| compound | space group | system | method | result | expt. |
|---|---|---|---|---|---|
| NiCu | I4₁/amd | - | BLYP | near-Fermi-level density of states (DOS, window half-width ≈ 0.2 eV) 1.512 states/eV per atom; mean Fermi speed 1.579 10⁵ m/s | - |
| MgIr₂ | Fd3̄m | - | PBEsol | near-Fermi-level density of states (DOS, window half-width ≈ 0.2 eV) 0.917 states/eV per atom; G_VRH 68.12 GPa; polycrystalline Young's modulus (Hill) 184.6 GPa; C11 265.7 GPa; C12 184.5 GPa; C44 96.38 GPa | - |
| fluorite-type CoSi₂ | Fm3̄m | +1% biaxial strain in the (111) plane | LDA | near-Fermi-level density of states (DOS, window half-width ≈ 0.2 eV) 0.341 states/eV per atom; mean Fermi speed 7.492 10⁵ m/s; intraband plasma frequency ω_p (isotropic average) 6.484 eV; ab-plane unscreened plasma frequency 6.458 eV; unscreened plasma frequency along c 6.534 eV; directionally averaged resistivity–mean free path product 9.248 10⁻¹⁶ Ω m² | unstrained CoSi2 (Fm-3m): plasma energy = 5.8 eV (optical) |
| Ta₂Pt | I4/mmm | - | revTPSS | near-Fermi-level density of states (DOS, window half-width ≈ 0.2 eV) 0.976 states/eV per atom; mean Fermi speed 3.825 10⁵ m/s | - |